DFT results

Within LAK ΔSCF on r2SCAN geometries, a Zn atom (neighbours O at 1.95, 2.01 and 2.08 Å; H at 1.64 Å; nearest metal Zn at 3.01 Å; 1.64 Å from the defect) at interstitial H (charge -1; as H on metal; nearest metals Zn at 1.6 Å, Zn at 1.8 Å, In at 2.7 Å, Zn at 3.2 Å and Zn at 3.6 Å) in amorphous InGaZnO4 (cooled at 270 K/ps) (remark: not checked against measurements; a learned potential made the glass; the structure isn't a minimum in HSE06; usually not the lowest form at this charge; without the cell's charged background, about 0.2 eV higher per unit of positive charge) is found to have a ΔBE(Zn 2p) relative to the Zn mean in the defect-free film of -0.07 eV.